Calculated properties

Calculations on the band of the symmetric C-H stretch of CH3 bonded to Si (one mode per cell) at the reacting site after the step SiH3CH3(g) → SiH2CH3* + H* (at neighbouring atoms of two dimers in one row (bare Ge and bare Ge)) on pristine Si(001)(2×1) (2.4 nm² cell) with PBEsol (remark: the product may have lower forms) yield a harmonic wavenumber of 2940 cm^-1. Calculations on the sublimation Sn2(NEt2)2(Me)4Cl2(s) → Sn2(NEt2)2(Me)4Cl2(g) (molecular crystal, space group C2/c, 4 formula units per primitive cell) with PBE0-D4//rev-vdW-DF2 (remark: the same calculation in rev-vdW-DF2 missed its lab check on differences between like compounds) yield an electronic sublimation energy (no vibrational corrections) of 129.4 kJ mol⁻¹, an enthalpy of sublimation at 298 K, estimated as the static sublimation energy minus 2RT of 124.4 kJ mol⁻¹ and a D4 dispersion contribution to the static sublimation energy of 120.8 kJ mol⁻¹. Calculations on a surface C atom (bonded to 3 H, and to C of the adsorbate; 1.2 Å below the adsorbate-free surface's top heavy atom) beside reacted butanal (turned into C5H11O (with CH3 from the slab, on Si)) on α-cristobalite SiO2(101) with 2.4 OSiMe3 and 2.4 OH per nm² (coverage 0.61 per nm²) with r2SCAN on r2SCAN+rVV10 geometries (remark: one of several forms of this termination; other products may be lower) yield a ground-state QTAIM charge of C of 0.00 e and a net Bader charge of the core-ionized carbon atom, core-hole charge included of -1.09 e. With r2SCAN with semicore states, we obtain for the 96 O atoms in low-density a-InGaZnO4 (ρ = 4.75 g/cm³) (defect-free, quenched sample 1) (remark: such values missed their lab check; a learned potential made the glass) a mean absolute C_Q(¹⁷O) (all sites) of 4.26 MHz, a ⟨abs(C_Q)⟩ of ¹⁷O over the 71 sites with 3 metal–O bonds each of 4.76 MHz and a ⟨abs(C_Q)⟩ of ¹⁷O over the 25 sites with 4 metal–O bonds each of 2.84 MHz. With HSE06, we obtain for a vacant Si site near the boundary between HfO2 and a Si(001) substrate (1.7 Å into the Si from interface 1, the upper (001) face of Si against HfO2, at a site bonded to 4 Si) (remark: one site in one model; shallow levels aren't counted; includes a wider rearrangement of the stack; the carrier is trapped on other atoms nearby) a thermodynamically stable charge state with the Fermi level at the Si valence band maximum of 2 e and a q at EF = E_CBM of Si of -2 e. With PBEsol, we obtain for the band of the Ru-S stretch of S bonded to C and three Ru (the lower in wavenumber of 2 such; one mode per cell) at the reacting site after the step EtSH → SEt* + H* (EtSH dissociates at a bond to H) on bare Ru(0001) (1.0 nm² cell) (remark: such values missed their lab check in r2SCAN+rVV10; the product may have lower forms) a harmonic wavenumber of 317 cm^-1. With LAK on r2SCAN geometries, we obtain for an O atom (bonded to 1 Ga and 3 Zn; 2.91 Å from the defect) at an O vacancy holding one H (charge -1; as H on metal; the missing O was bonded to 2 Ga and 1 Zn; nearest metals Ga at 1.7 Å, Zn at 1.8 Å, Ga at 2.5 Å, Zn at 3.1 Å and Zn at 3.3 Å) in a-GaZnO (Ga:Zn = 1:5) (remark: such values missed their lab check; a learned potential made the glass; metals trap two of the electrons, and in HSE06 such forms are almost never as stable as charge +1) a ¹⁷O quadrupolar coupling constant C_Q of 2.35 MHz. With harmonic transition-state theory on RPBE//rev-vdW-DF2, we obtain for *CH3CHCH → *CH3CCH + *H on NiSi2(111) (Si-terminated) a 200 °C forward rate constant, log10(k/s⁻¹) of -4.1, a 300 °C forward rate constant, log10(k/s⁻¹) of -1.3, a 400 °C forward rate constant, log10(k/s⁻¹) of 0.6 and a common logarithm of the rate constant of the back reaction in s⁻¹ per site, at 300 °C and unit coverages of 5.8. With rev-vdW-DF2//r2SCAN+rVV10, we obtain for RuAl (110) surface, bare before adsorption, with 1.0 × 10¹⁴ Cl atoms/cm² adsorbed (1.00 nm² cell) (remark: r2SCAN+rVV10 missed its lab check on level shifts; r2SCAN+rVV10's magnetism here may be an artefact) a work function (WF) of 4.99 eV and a work function change relative to the unmodified surface of 0.06 eV. With r2SCAN+rVV10, we obtain for the reaction [C6H6N]* + Hf(OtBu)4 → OtBu* + [C6H6N]Hf(OtBu)3 (Hf(OtBu)4 = tetrakis(tert-butoxo)hafnium) at a full inhibitor layer of aniline (bound by aniline → C6H6N* + ½ H2; 5.4 per nm²), less one molecule per cell, on bare (111) face of copper (1.48 nm² cell) (remark: not checked against measurements; a higher saddle may lie on the way; a surface atom is drawn up, over an unknown barrier; an inhibitor lifts off the surface, over an unknown barrier; an unconfirmed saddle) a ΔETS (vs. separated reactants) of 2.29 eV and a ΔE‡ (from the adsorbed state) of 3.13 eV. With scalar-relativistic r2SCAN, we obtain for a two-atom system of uncharged Na and Ba in free space (lowest electronic state found, positive if the Ba end is positive) a permanent dipole moment (PDM) at R = 0.2 Å of -0.97 D, a permanent dipole moment (PDM) at R = 0.25 Å of -1.94 D, a permanent dipole moment (PDM) at R = 0.3 Å of -0.98 D, a permanent dipole moment (PDM) at R = 0.35 Å of -1.16 D, a permanent dipole moment (PDM) at R = 0.4 Å of -1.94 D and a permanent dipole moment (PDM) at R = 0.45 Å of -1.05 D. With transition-state theory on r2SCAN+rVV10, we obtain for a single Ru adatom on one layer of pseudomorphic Pt on W(110) (remark: not checked against measurements; the added element's arrangement is assumed) a k_hop per path along the easiest direction (T = 25 °C) of 2600 s⁻¹, a k_hop per path along the easiest direction (T = 100 °C) of 170000 s⁻¹, a k_hop per path along the easiest direction (T = 250 °C) of 1.9e+07 s⁻¹ and a k_hop per path along the easiest direction (T = 400 °C) of 2.6e+08 s⁻¹. With B2GP-PLYP-D3(BJ)//ωB97X-D3(BJ), we obtain for the gas-phase dissociative ionization e⁻ + SbFCl2 → SbFCl⁺ + Cl + 2 e⁻ (remark: not checked against measurements) a thermochemical threshold Eth(0 K) of 11.87 eV. Calculations on Rh2BaGe2 (I4/mmm, No. 139) (r2SCAN structure) with HSE06 + Boltzmann transport with a constant mean free path (remark: the same calculation in r2SCAN missed its lab check; the mean Hall coefficient's sign depends on the scattering that is assumed) yield an apparent carrier concentration from the magnitude of the mean Hall coefficient at 295 K of 2.83 ×10²² cm⁻³ and a μH(295 K) per nm of mean free path of 0.675 cm²/Vs. With TASK on r2SCAN geometries, we obtain for Al-doped β-Ga2O3 (C2/m, 4.17% of Ga sites substituted, 1.6×10²¹ cm⁻³) (periodic array of neutral dopants, site beside 6 O, at the undoped r2SCAN lattice, site symmetry m, no spin-orbit coupling) (remark: the same calculation in HSE06 missed its lab check; another form is close in energy, and other methods may prefer it) a calculated change in the gap between the host-like VBM and CBM on doping of 0.031 eV. With HSE06, we obtain for gadolinium- and titanium-doped Pca2_1 ZrO2 with the two dopants on 6.25% and 3.12% of the cation sites respectively and 1.56% of the O sites vacant for charge compensation (stress-free, one quasi-random Zr29Gd2TiO63 cell, single domain, axis 1 the long one and 3 along the polarization as counted from fluorite) (remark: not checked against measurements) a C44 of 76 GPa, a C55 of 51 GPa and a C66 of 101 GPa.